Calculated properties

* ordered K₄Sb₀.₅P₂.₅ [Amm2]: r2SCAN+D3(BJ) (remark: doubtful: it includes the strain energy of another functional's geometry) ΔHf -0.51 eV/atom
* Si₂GeN₄ [P2₁/m]: PET-OMat-S (machine-learned potential) ΔHf -0.80 eV/atom
* CoAsP [P2₁]: PET-OMat-S (machine-learned potential) ΔHf -0.39 eV/atom
* Ge6Se7S5 [P1]: PBEsol+D3(BJ) (remark: doubtful: it includes the strain energy of another functional's geometry) ΔHf -0.27 eV/atom
* Au₃CuSn₄ [C2/m]: GGA-PBEsol ΔHf -0.18 eV/atom
* Fe2Co6PdPtNi6 [I-42m]: GGA-PBEsol ΔHf -0.01 eV/atom
* Ca₂Pt₃O₈ [R-3m]: LDA ΔHf -1.75 eV/atom
* Ta₃CrTe₃Se₅, 2D slab: MACE-MPA-0 (machine-learned potential) ΔHf -0.57 eV/atom
* ordered In₀.₅Ga₀.₅S [Pmn2₁]: GGA-PBE (remark: doubtful: it includes the strain energy of another functional's geometry) ΔHf -0.56 eV/atom
* ordered Sn₀.₆₂₅Si₀.₂₅Ge₀.₁₂₅ [I-42m]: PBE+D3 (remark: doubtful: it includes the strain energy of another functional's geometry) ΔHf 0.13 eV/atom
* rutile SnO₂ [P4₂/mnm]: rSCAN (remark: doubtful: it includes the strain energy of another functional's geometry) ΔHf -1.97 eV/atom [measured: formation enthalpy = -2.006 eV/atom (rutile)]
* orthorhombic TiNiSi: LDA (remark: doubtful: it includes the strain energy of another functional's geometry) ΔHf -0.87 eV/atom
* Si₄Ge₃C [P3m1]: SevenNet-0 (machine-learned potential) ΔHf 0.23 eV/atom
* ordered GaSe₀.₈₇₅S₀.₁₂₅ [Cm]: LDA (remark: doubtful: it includes the strain energy of another functional's geometry) ΔHf -0.59 eV/atom
* Al3As2Sb [Imm2]: PBEsol+D3(BJ) (remark: doubtful: it includes the strain energy of another functional's geometry) ΔHf -0.25 eV/atom
* Sc3AlInN5 [Imm2]: GGA-PBEsol ΔHf -1.41 eV/atom